DFT results

Ge4 Ni1 Ru1 [R-3m, No. 166], (10-10) plane strained biaxially by +2% by PBEsol => volume per atom 16.1 Å3/atom
LiF [Fm-3m], -0.8% uniaxial strain along [001] by LDA => calculated minimum direct band gap 9.732 eV [measured: unstrained LiF (rock salt, Fm-3m): band gap = 13.7 eV (mostly low-temperature values)]
Nb1 S2 Se2 Sn1 [Cm, No. 8], +5.4% shear deformation between [010] and [100] by r2SCAN+D3(BJ) => average DOS within approximately ±0.2 eV of the Fermi level 0.375 states/eV per atom, energy difference ΔE with respect to the unstrained lattice 4.438 meV/atom, shear stress 1.080 GPa
Cd1 O6 Ta1 V1 [P-1, No. 2], P-1 ordering, 33% unlike pairs by PBEsol => density 6.382 g/cc, nearest-neighbor distance averaged over all atoms 1.837 Å, lattice constant a 5.223 Å, cell length b 6.945 Å, lattice parameter c 7.325 Å